Simulation summary

PET-MAD-S 1.6 (machine-learned potential) run on Ge3 Si4 Sn1 (space group Amm2) finished: cell volume per atom = 22.8 Å^3/atom